Simulation summary

We ran r2SCAN meta-GGA on intermetallic Ca2AuZn3 (space group Cm, No. 8) and found that its D(E) averaged from about 0.4 eV below to about 0.4 eV above E_F is 0.516 states/eV per atom.
When a neutral vacant O site (site 2 of 3) in cesium rhenium oxide Cs3ReO5 (space group Cmcm, No. 63) (36-atom host supercell) is calculated with DD-r2SCANH (remark: doubtful), the computed largest spacing between adjacent energy levels near the Fermi level is 3.428 eV.
We ran PET-MAD-S 1.6 (machine-learned potential) on Pb5Se5S (space group C2/m, No. 12) and found that its E_f is -0.53 eV per atom.
We ran MACE-MPA-0 (machine-learned potential) on a neutral vacant Ru site (14-fold site) in intermetallic TiRu4NiAl2 (space group R-3m, No. 166) (32-atom supercell, referenced to the pure elements) and found that its E_f is 1.65 eV.
We ran SOGGA on Pt substituting for Ge in rutile GeO2 (space group P42/mnm) (1 in 8) and found that its substitution energy E_sub is 3.80 eV.
When a (010) film of intermetallic LaCo2Zn5 (around 7 Å in thickness, indices relative to the ordered structure's axes, outermost Zn exchanged for Ga) is calculated with WC (remark: doubtful), the D(E) averaged from about 0.2 eV below to about 0.2 eV above E_F is 0.633 states/eV per atom.
We ran r2SCAN meta-GGA on the (100) surface of BaZn2Si2 (space group I4/mmm) (4.4 Å film) and found that its work function φ is 2.92 eV.
When a Mg-for-Mn substitution in intermetallic MnPd2Au (space group P4/mmm, No. 123) (25% Mg substitution) is calculated with PBEsol+DMFT, the largest long-lived d-shell local moment in the paramagnetic state is 4.062 μB and the maximum equal-time d-shell moment is 4.143 μB.
We ran HSE06 hybrid DFT on a Pb-for-Sn substitution in BaB2SnO6 (space group R-3, No. 148) (1 out of 4) and found that its computed largest spacing between adjacent energy levels near the Fermi level is 4.357 eV and its computed highest occupied to lowest unoccupied eigenvalue gap is 4.357 eV.
When the (11-20) surface of θ-TaN (space group P-6m2) (7.3 Å film) is calculated with r2SCAN meta-GGA, the work function φ is 4.57 eV. Experimentally, TaN (phase not stated) has a work function of 4.3 eV (film, approximate, gate metal).
We ran HSE06 hybrid DFT on the hafnium lead oxide HfPb11O16 (space group C222, No. 21) and found that its computed largest spacing between adjacent energy levels near the Fermi level is 2.288 eV and its computed highest occupied to lowest unoccupied eigenvalue gap is 2.288 eV.
We ran HSE06 hybrid DFT on intermetallic Ta3Nb8 (space group C2/m, No. 12) and found that its D(E) averaged from about 0.4 eV below to about 0.4 eV above E_F is 1.175 states/eV per atom.
When a Ti-for-Cd substitution in CdCN2 (space group R-3m, No. 166) (1 out of 16) is calculated with HSE06 hybrid DFT, the substitution energy E_sub is -2.20 eV.
When a Bi-for-Mg substitution in AlB2-type MgB2 (4.17% Bi substitution) is calculated with HSEsol, the D(E) averaged from about 0.4 eV below to about 0.4 eV above E_F is 0.178 states/eV per atom.
We ran DFT (PBEsol) on Cs2SiF6 (space group Fm-3m) and found that its mean electronic dielectric constant ε_∞ is 2.053, its mean long-wavelength refractive index is 1.433 and its double refraction (n_e − n_o) is 0.000. Experiment gives it a refractive index of 1.3847 (at 589 nm).
We ran DFT (PBEsol) on an AgBaAsTe3(1 1 0) slab (space group P21/m, No. 11) (film 7.8 angstroms in thickness) and found that its E_surf is 0.35 J/m^2.
When an intermetallic PtAg2Cu4(11-20) slab (space group R3m, No. 160) (film 6.8 angstroms in thickness) is calculated with HSE06 hybrid DFT, the computed band gap is 0.00 eV.
When an intermetallic HfAu5(0 1 0) slab (space group Cmmm, No. 65) (film 18.1 angstroms in thickness) is calculated with DFT-LDA, the computed band gap is 0.00 eV.
We ran SevenNet-0 (machine-learned potential) on a neutral vacant Li site in LiH2AsOF6 (space group Imma, No. 74) (44-atom supercell, referenced to the pure elements) and found that its E_f is 5.36 eV.
We ran DFT (PBEsol) on an intermetallic Rh2NiGa3(1 0 1) slab (space group P4/mmm, No. 123) (film 11.3 angstroms in thickness) and found that its work function φ is 4.24 eV.
We ran r2SCAN+D3(BJ) on a neutral O vacancy (site 4 of 7) in MgCd2Zn4O7 (space group Cm) (42-atom cell, from the pure elements) and found that its E_f is 4.36 eV.
When an In-for-Si substitution in SiBiSe3 (space group R-3, No. 148) (1 out of 6) is calculated with DFT-LDA (remark: doubtful: it includes the strain energy of another functional's geometry), the substitution energy E_sub is 0.78 eV.
We ran r2SCAN meta-GGA on La2Ni3PtGe4 (space group C222) and found that its D(E) averaged from about 0.4 eV below to about 0.4 eV above E_F is 0.580 states/eV per atom.
When a Bi-for-Ta substitution in B1 TaC (1 out of 27) is calculated with TM, the substitution energy E_sub is 7.06 eV.